Computed values

crystal, space group, functional, result
Fe4SnSe3S2, P1, r2SCAN+rVV10, density 4.80 g/cm³; energy above competing phases 24 meV/atom
Ga2BeGeN4, No. 33, r2SCAN meta-GGA, density 5.62 g/cm³; energy above competing phases 15 meV/atom; cohesive energy 4.76 eV/atom